Computed values

| formula | space group | case | theory | remark | result |
|---|---|---|---|---|---|
| wurtzite AlN with Ga on 33.3% of the cation sites | - | stress-free, one quasi-random Al32Ga16N48 cell, single domain | HSE06 | the same calculation in r2SCAN+rVV10 missed its lab check | piezoelectric constant d33 4.0 pm/V; piezoelectric constant d31 -1.8 pm/V; piezoelectric constant d15 -2.9 pm/V; piezoelectric constant d33,f of a clamped film (along c) 3.05 pm/V |
| CH3CH2CH2CH adsorbed on the (010) surface of ScSi with mixed Sc/Si termination (lattice parameters c < a < b) | - | - | rev-vdW-DF2 | the program warned about an electronic state | net Bader charge on the adsorbate -1.36 e; work function change on adsorption (one adsorbate per 1.16 nm²) -0.11 eV; highest harmonic wavenumber of the adsorbate 2997 cm-1 |
| reaction Ru(CH2CHCHCH2)(PhEt)* → Ru(cyclo[C(CHCH3)CHCHCHCHCH])(CH2CHCHCH2)* + H* on Ru(0001) precovered with 10.1 H per nm² | - | 1.59 nm² cell, PhEt: ethylbenzene | harmonic transition-state theory on optB88-vdW//rev-vdW-DF2 | the same calculation in rev-vdW-DF2 missed its lab check on clean surfaces' barriers; the search may have missed a lower arrangement of the layer; may be too fast, as any rise to the separated fragments isn't counted | log10 of the forward rate constant in s⁻¹ (200 °C) 7.9; log10 of the forward rate constant in s⁻¹ (300 °C) 8.7; log10 of the forward rate constant in s⁻¹ (400 °C) 9.3; log10 of the reaction probability per collision from the gas (300 °C, if the layer doesn't block it) 0.0 |
| gas-phase reaction Ni(CO)3(PEt3) → Ni(CO)2(PEt3) + CO | - | - | a collision-limit estimate on PBE0-D3(BJ) | not checked against measurements | log10 of an upper bound on the high-pressure rate constant in s⁻¹ (200 °C) 4.6; log10 of an upper bound on the high-pressure rate constant in s⁻¹ (300 °C) 7.1; log10 of an upper bound on the high-pressure rate constant in s⁻¹ (400 °C) 8.9 |
| single Mo adatom on Nb(1 ML, pseudomorphic)/W(110) | - | - | r2SCAN+rVV10 | the added element's arrangement is assumed | distance to the nearest Nb atom (at the easiest hop's saddle) 2.43 Å; height above the clean surface's outermost atom (at the easiest hop's saddle) 1.92 Å; Bader charge (at the easiest hop's saddle) -0.43 e; magnitude of its Hirshfeld spin moment (at the easiest hop's saddle) 1.07 μB |
| amorphous Si3N4 with 4.3 NH2 and 4.3 NH per nm² | - | reaction Ru(PhEt)(Et-chd) → Ru(PhEt)* + Et-chd (Ru(PhEt)(Et-chd) = (1-ethyl-1,4-cyclohexadiene)(ethylbenzene)ruthenium), 1.16 nm² cell | HSE06-D3(BJ)//r2SCAN+rVV10 | r2SCAN+rVV10 missed its lab check on barriers; a lower path may exist; an approximate top, which may be no true saddle; its edge-sharing tetrahedra may be unusually reactive; one patch of a glass that a learned potential made; the slab has a lower form | transition-state energy (relative to the separated reactants) 0.81 eV |
| yttrium aluminum garnet (Y3Al5O12) | - | point defect B_Y | r²SCAN | - | distance from the B atom to its nearest neighbour, O (charge +1) 1.39 Å; displacement of the B atom from the lattice site (charge +1) 1.51 Å; distance from the B atom to its nearest neighbour, O (charge 0) 1.39 Å; displacement of the B atom from the lattice site (charge 0) 1.53 Å; distance from the B atom to its nearest neighbour, O (charge -1) 1.52 Å; displacement of the B atom from the lattice site (charge -1) 1.19 Å |
| yttrium nickel borocarbide (YNi2B2C) | I4/mmm, no. 139 | r2SCAN lattice parameters and atomic positions | r2SCAN+SOC | - | mean Fermi velocity 4.42 ×10⁵ m/s |
| ordered Ge0.25Si0.75 | P-4m2, no. 115 | point defect Li_Ge, chemically ordered alloy | HSE06 | - | distance from the Li atom to its nearest neighbour, Si (charge -2) 2.34 Å; displacement of the Li atom from the lattice site (charge -2) 0.04 Å |
| amorphous In-Ga-Zn oxide (In:Ga:Zn = 1:1:2) | - | O atom (neighbours Zn at 1.85 Å (which has 3 O), Zn at 2.01 Å (4 O), Zn at 2.02 Å (4 O), In at 2.24 Å (6 O)), defect-free, quenched sample 1, 1 eV broadening, energy scale calibrated to ZnO's measured peak | r2SCAN with a full core hole | such values missed their lab check; a learned potential made the glass | onset of the O K-edge absorption (where the cross-section reaches 0.25 Mb) 531.85 eV; centroid of the O K-edge absorption (over 528 to 548 eV) 538.63 eV; peak energy of the O K-edge absorption (1st of 3 peaks) 533.1 eV; peak energy of the O K-edge absorption (2nd of 3 peaks) 537.6 eV; peak energy of the O K-edge absorption (3rd of 3 peaks) 539.2 eV |
| InGaZnO4 quenched into the amorphous state at 3 K ps⁻¹ | - | In atom (bonded to 6 O; 3.69 Å from the defect) at interstitial H (charge -1; as H on metal; nearest metals Zn at 1.7 Å, Zn at 1.9 Å, In at 2.2 Å, Ga at 2.7 Å and Ga at 3.1 Å) | LAK on r2SCAN geometries | such values missed their lab check, which had only other elements; a learned potential made the glass; usually not the lowest form at this charge; includes a lasting rearrangement of the glass | quadrupole coupling C_Q of ¹¹⁵In -146 MHz |
| shorted ferroelectric capacitor with P4mm BaTiO3(001) meeting the terminal Ni plane of NiAl(001) at both interfaces | - | 17 cation layers, BaO-terminated, CsCl-type NiAl strained to match the film, abrupt interfaces, single domain | spin-polarized r2SCAN+rVV10 on geometries relaxed without spin | the same calculation in r2SCAN+rVV10 missed its lab check; includes any change in the interface's bonding | change in the electron barrier on polarization switching (pointing away from the electrode minus toward it) 0.27 eV |
| bare monoclinic HfO2(-111) | - | Ru atom (bonded to 10 C) of intact adsorbed Ru(EtCp)2, coverage 0.76 per nm² | r2SCAN ΔSCF on r2SCAN+rVV10 geometries | not checked against measurements; less sure for a transition metal in a compound | core-level Ru 3d5/2 binding-energy shift (relative to Ru bonded to 10 C in gaseous Ru(EtCp)2) 0.14 eV; initial-state part of the Ru 3d5/2 shift (relative to Ru bonded to 10 C in gaseous Ru(EtCp)2) 1.07 eV; final-state (screening) part of the Ru 3d5/2 shift (relative to Ru bonded to 10 C in gaseous Ru(EtCp)2) -0.93 eV |
| wurtzite AlN with Mg on 16.7% of the cation sites and Ge on 16.7% of the cation sites | - | stress-free, one quasi-random Al32Mg8Ge8N48 cell | HSE06 | not checked against measurements | lattice constant a 3.148 Å; lattice constant c 5.043 Å |
| aqueous [SnCl3(OH)(H2O)2] complex | - | octahedral coordination, spin singlet | B3LYP-D4/C-PCM with no outer waters | - | highest harmonic wavenumber 3786 cm-1 |
| Ti(NH2)Cl3(a) → TiCl3(a) + NH2(a), TiN(100), N/Ti termination | - | - | RPBE//rev-vdW-DF2 | - | activation barrier from the adsorbed reactant 1.66 eV |
| free pair of neutral rubidium and gold atoms | - | minimum-energy electronic state among those found | scalar-relativistic r2SCAN | - | energy of the next electron configuration found above the lowest (0.35 Å apart) 0.77 eV; energy of the next electron configuration found above the lowest (0.45 Å apart) 0.61 eV; energy of the next electron configuration found above the lowest (0.5 Å apart) 0.15 eV; energy of the next electron configuration found above the lowest (0.6 Å apart) 0.35 eV; energy of the next electron configuration found above the lowest (0.7 Å apart) 0.27 eV; energy of the next electron configuration found above the lowest (0.8 Å apart) 0.38 eV |
| heptascandium decachloride (Sc7Cl10) | C2/m, no. 12 | - | r2SCAN+rVV10//rev-vdW-DF2 | has imaginary modes; open d shells are described poorly without a U; only collinear orders in a small cell were searched | net magnetic moment per formula unit 0.43 μB; largest atomic moment 0.34 μB |
| CoAl(110) slab with Al/Co termination and a C2H5 adsorbate layer | - | 0.91 nm² surface supercell | r2SCAN+rVV10//rev-vdW-DF2 | not checked against measurements; a forced packing, past saturation; the energy of spin polarization is rev-vdW-DF2's; the slab's lower magnetic state isn't used | mean formation energy per adsorbate (9.9 per nm², against CH4(g) and H2(g)) 2.18 eV; mean formation energy per adsorbate (11.0 per nm², against CH4(g) and H2(g)) 2.56 eV |
| amorphous In-Ga-Zn oxide (In:Ga:Zn = 3:1:1) | - | O atom (bonded to 1 In and 3 Zn; 3.93 Å from the defect) at interstitial H (charge -1; as H on metal; nearest metals In at 1.9 Å, In at 2.1 Å, In at 2.9 Å, In at 3.2 Å and In at 3.7 Å) | HSE06 on r2SCAN geometries | such values missed their lab check; a learned potential made the glass; usually not the lowest form at this charge; includes a lasting rearrangement of the glass | quadrupole coupling C_Q of ¹⁷O -3.34 MHz |
| the reaction cyclo[CH(SiCl3)CHCHCHCH]* → (Cp)* + SiCl3* on Si-terminated PtSi(011) (axes b < a < c) | - | - | harmonic transition-state theory on r2SCAN+rVV10//rev-vdW-DF2 | the same calculation in rev-vdW-DF2 missed its lab check on barriers; only an estimate, as no saddle converged | log10 of the forward rate constant in s⁻¹ (200 °C) -11.5; log10 of the forward rate constant in s⁻¹ (300 °C) -7.2; log10 of the forward rate constant in s⁻¹ (400 °C) -4.2; log10 of the backward rate constant in s⁻¹ (300 °C, per site at unit coverages) -8.5; log10 of the reaction probability per collision from the gas (300 °C) -4.9 |
| Si (001) (2x1, otherwise H-covered, dimer partner of first atom: 1 Sn) | - | reaction Cl* + H* → HCl(g) (recombinative desorption) at neighbouring atoms of two dimers in one row (Si-Cl and Si-H), surface cell area 2.36 nm² | r2SCAN+rVV10 | not checked against measurements | reaction energy (to the separated products) 3.15 eV |
| Ga dangling bond back-bonded to three N atoms near the interface of SiO2 on the polar faces of GaN | - | at a depth of 0.7 Å in GaN, measured from interface 1 between its Ga face (0001) and SiO2 | TASK | one site in one model; one charge is only metastable; the same calculation in HSE06 failed its lab check on Si and SiC | transition level above valence band of GaN (0/-1) 3.53 eV |
| thermal ALD of RhAl on Al/Rh-terminated RhAl(110) from Rh(CH2CHCH2)3, then Al(CH3)2Cl, then H2 | - | doses: 10 Pa for 2 s then 100 Pa for 10 s then 100 Pa for 10 s, with 5 s purges | a mean-field microkinetic model on RPBE//rev-vdW-DF2 (worse than guessing on published processes) | this model missed its lab check; the model has no sink for the precursor's carbon, so any that stays limits growth; no growth of RhAl; that may be false, as this functional puts deposition too far uphill; not yet steady | net Al growth per cycle (200 °C) 0.019 atoms/nm²; net Rh growth per cycle (200 °C) 0.00 atoms/nm²; net Al growth per cycle (300 °C) 0.00 atoms/nm²; net Rh growth per cycle (300 °C) 0.00 atoms/nm²; net Al growth per cycle (400 °C) 0.026 atoms/nm²; net Rh growth per cycle (400 °C) 0.00 atoms/nm² |